Computed values

1. Zn3InAlSeS5 [R3]: PET-OMat-S (machine-learned potential) incompressibility 43 GPa
2. Cd3Zn4S7 [R3m]: SevenNet-l3i5 (machine-learned potential) incompressibility 62 GPa
3. Pb2Si [I-4m2]: hybrid DFT (HSE06) incompressibility 40 GPa
4. WRhAl [P3_112]: SevenNet-l3i5 (machine-learned potential) incompressibility 223 GPa
5. Fe2CoPt2Ni [P4mm]: MACE-MPA-0 (machine-learned potential) incompressibility 216 GPa
6. YTi2N3 [P-3m1]: HISS incompressibility 265 GPa
7. Ti3Zn2Ga [Cmmm]: MACE-MPA-0 (machine-learned potential) incompressibility 122 GPa
8. cadmium thiogallate (CdGa2S4): DFT (PBEsol) incompressibility 41 GPa